YInSnBr6(11-20) slab [P312, no. 149], 3.7 Å film
functional: PBEsol
VBM depth below vacuum: 6.11 eV

Zr3Se, (110)-oriented film, about 8 Å thick, with Ti for the outermost Zr
functional: PBEsol
total magnetic moment per atom: 0.11 μ_B/atom

Ti6IrGe2 [P-62m, no. 189], neutral vacant germanium site, 27-atom cell
functional: PBEsol+DMFT
max. long-lived d moment (PM state): 0.252 Bohr magnetons
highest instantaneous on-site magnetic moment of the d electrons: 1.679 Bohr magnetons

MgLaCuGa2(100) slab [I-4m2, no. 119], 4.3 Å film
functional: r2SCAN+SOC
remark: doubtful: it includes the strain energy of another functional's geometry
surface energy σ: 1.09 J m-2

SrS2O6 [R3, no. 146], 2D form, 3 layers
functional: rVV10
remark: doubtful
conduction band minimum below the vacuum level: 3.03 eV

W4Mo3 [C2/m, no. 12], neutral vacant tungsten site (site 2 of 2), 28-atom cell, Mo-rich
functional: r2SCAN
formation energy E_f: 3.60 eV

Sr5BiAs2 [I4/mcm, no. 140], neutral vacant strontium site (4-fold site), 32-atom cell
functional: PBEsol
mean density of states in a window of roughly ±0.4 eV centred on EF: 0.274 states/eV per atom

Zr2CoNiBi2 [P-4m2, no. 115]
functional: r2SCAN
elastic Debye temperature θD: 304.1 K

BaAu2GaAl [I-4m2, no. 119]
functional: PET-OMAD-S (machine-learned potential)
Hill shear modulus: 20.36 GPa
VRH Young's modulus: 55.50 GPa
C11: 109.2 GPa
C12: 54.44 GPa
C13: 45.78 GPa
C33: 98.85 GPa

Ag2CO3 [P21/m], Mo substituting for Ag, 1 in 12
functional: TASK
net spin magnetisation per cell: 5.01 Bohr magnetons
maximum site-projected spin moment: 3.371 Bohr magnetons

Y2Pt2Bi(100) slab [P4/mbm, no. 127], 15.8 Å film
functional: AM05
vacuum work function: 2.93 eV

ilmenite NiTiO3, substitutional molybdenum impurity at the titanium site, 1 in 8
functional: r2SCAN+rVV10
remark: not the ground state; doubtful
net spin magnetisation per cell: 14 Bohr magnetons
maximum site-projected spin moment: 1.653 Bohr magnetons

VNbO4 [I-4m2], P substituting for O (next to 1 Nb and 2 V), 1 in 20
functional: HSEsol
net spin magnetisation per cell: 7 Bohr magnetons
maximum site-projected spin moment: 1.646 Bohr magnetons

Sn2S3Se [P-1, no. 2], 2D form, 2 layers
functional: SevenNet-0+D3(BJ) (machine-learned potential)
energy of cleavage: 0.32 J m-2

Ca3ScNSb2 [Immm, no. 71]
functional: GAM
mean density of states in a window of roughly ±0.4 eV centred on EF: 0.123 states/eV per atom

pyrite PdN2 [Pa-3], (001) surface, 7.3 Å film
functional: r2SCAN
remark: doubtful: the cells may differ in a second way, such as a distortion that only some of them made, so their differences needn't come from the stated change
surface energy σ: -0.35 J m-2

LiCaCl3 [R3c], neutral Li-on-Ca antisite, 40-atom cell
functional: PBEsol
remark: doubtful: the moment doesn't fit the electron count, so bands are partly filled on this k-mesh
net spin magnetisation per cell: 0.730 Bohr magnetons
maximum site-projected spin moment: 0.070 Bohr magnetons

WVO4(110) slab [I4_1md, no. 109], 7.1 Å film
functional: PBEsol
mean density of states in a window of roughly ±0.2 eV centred on EF: 0.383 states/eV per atom

Zr2W2C3 [R-3m, no. 166]
functional: HSE06
remark: doubtful: it includes the strain energy of another functional's geometry
ΔEf: -0.56 eV/atom

hexagonal perovskite RbCoCl3(11-20) slab [P6_3/mmc, no. 194], 6.9 Å film
functional: PBEsol
total magnetic moment per atom: 0.60 μ_B/atom

Ag2N2C2SO [Pm, no. 6]
functional: rev-vdW-DF2
calculated electronic band gap: 1.99 eV

Hf6PdGa2 [P-62m, no. 189]
functional: r2SCAN
ΔEf: -0.44 eV/atom

Mn2Rh3Ge [P-3m1]
functional: BEEF-vdW
total magnetic moment per atom: 1.50 μ_B/atom

NbWIr6 [P-6m2, no. 187], neutral vacant iridium site (site 1 of 2), 24-atom cell
functional: HSE06
mean density of states in a window of roughly ±0.4 eV centred on EF: 0.346 states/eV per atom

YCuMo2O8 [P-1, no. 2]
functional: HSE06
remark: doubtful: the cell's symmetry or starting geometry may have kept it from a lower structure
photon energy at which the absorption coefficient reaches 10 μm⁻¹: 2.561 eV
reflectance at 589 nm: 22.81 %
RI at 589 nm: 2.827
extinction coefficient at 589 nm: 0.047

Ca2Zn2In [P4/mbm, no. 127], neutral oxygen interstitial, 30-atom cell, from the pure elements
functional: MACE-MPA-0 (machine-learned potential)
remark: doubtful: a label or description may not fit the structure that was computed
formation energy E_f: -3.68 eV

beta-BeO, substitutional selenium impurity at the beryllium site, 1 in 16
functional: PET-OMat-S (machine-learned potential)
substitution energy E_sub: 9.75 eV

TaMn5Al4(110) slab [P4/mmm, no. 123], 8.4 Å film
functional: HSE06
remark: doubtful: it includes the strain energy of another functional's geometry
surface energy σ: 1.33 J m-2

LaIrO4(001) slab [P2_1/c, no. 14], 3.7 Å film
functional: BLYP
remark: doubtful: it includes the strain energy of another functional's geometry
surface energy σ: 0.76 J m-2

NiCu(100) slab [Pnma, no. 62], 10.5 Å film
functional: HSE06
remark: doubtful
spin polarization near the Fermi level: -19.38 %

L12 TiIr3(311) slab [Pm-3m, no. 221], 4.6 Å film
functional: HSE06
vacuum work function: 4.52 eV

SrNiSi2, (11-20)-oriented film, about 10 Å thick (on the ordered crystal's own axes), with Ir for the outermost Ni
functional: HSEsol
calculated electronic band gap: 0.00 eV